DFT results

compound, case, theory, remark, IR intensity loss per cell (equivalent single line of the same peak height) [km/mol]
α-cristobalite SiO2(101) surface with 4.9 single silanol groups per nm², "loss peak (mostly the O-H stretch of hydrogen-bonded OH bonded to Si; the higher in wavenumber of 2 such) in the infrared difference spectrum (after less before, reacting groups only, field normal to the surface, 20 cm-1 line width) of the step Ge-O-H* + HfCl4 → Ge-O-HfCl3* + HCl (earlier: GeCl4 binds at O-H and loses Cl as HCl, then H2O replaces the grafted group's Cl with OH, releasing HCl (three times)), slab model with a cell area of 1.6 nm²", r²SCAN+rVV10, not checked against measurements; the product may have lower forms, 160